DFT results

According to r²SCAN, Co9Ga8Sb2 (space group I4/mmm, tetragonal) (remark: the magnetic order is undecided) has a net spin moment of 0.06 μB per atom.
According to r²SCAN, Hf3Zr3Mo4N6S8Br3F3 (space group P3, trigonal) has a net spin moment of 0.00 μB per atom.
According to r²SCAN, Ac2InO2 (space group I4/mmm, tetragonal) has a net spin moment of 0.00 μB per atom.
At the r²SCAN level, Cs4PbMg3I12 (space group R-3m, rhombohedral) shows a net spin moment of 0.00 μB per atom.
According to r²SCAN, Zr2Mn3Al9 (space group Cmcm, orthorhombic) has a net spin moment of 0.00 μB per atom.
At the HSE06 level, Na3HgRu4O12 (space group R3, rhombohedral) shows a net spin moment of 0.05 μB per atom.
At the rev-vdW-DF2 level, Sb3AsI12Br8Cl24 (space group P1, triclinic) shows a net spin moment of 0.00 μB per atom.
At the r²SCAN level, Fe6GaTe2 (space group Cmcm, orthorhombic) (remark: the magnetic order is undecided) shows a net spin moment of 1.83 μB per atom.
According to r²SCAN, BaSnGe3O9 (space group P-6c2, hexagonal) has a net spin moment of 0.00 μB per atom.
At the r²SCAN level, ZrNbN2 (space group P4/nmm, tetragonal) shows a net spin moment of 0.00 μB per atom.
At the HSE06+D3 level, CdGa2SnAs4 (space group I-42m, tetragonal) shows a net spin moment of 0.00 μB per atom.
At the r2SCAN+U level, Rh2O3(II)-type Fe2O3 (space group Pbcn, orthorhombic) shows a net spin moment of 0.00 μB per atom. In the lab, Fe2O3 (maghemite (γ)) shows a saturation moment per atom of 0.486 μB (0 K).